Simulation summary

Calculations on Zr6In2N (P4/mmm, No. 123) (-1% uniaxial strain along [110]) with PET-OMat-S (machine-learned potential) yield a volume per atom of 20 Å³/atom.